crystal & system & method & remark & leading-edge position of the O K-edge XAS at σ_abs = 0.25 Mb [eV] & center of mass of the O K-edge XAS spectrum between 528 and 548 eV [eV] & photon energy of the 1st of 3 absorption maxima at the oxygen K edge [eV] & photon energy of O K-edge absorption peak 2 of 3 [eV] & O K-edge XANES peak position (peak 3 of 3) [eV] \\
\hline
amorphous InGaZnO4 with a low mass density of 4.75 g cm⁻³ & O atom (neighbours Ga at 2.03 Å (which has 5 O), In at 2.09 Å (5 O), In at 2.16 Å (4 O), Zn at 2.21 Å (4 O)), melt-quench model no. 1, without defects, 1 eV smearing, energy calibration from the experimental ZnO peak position & LAK with a full core hole on r2SCAN geometries & such values missed their lab check; a learned potential made the glass & 531.77 & 538.31 & 533.5 & 536.1 & 538.0 \\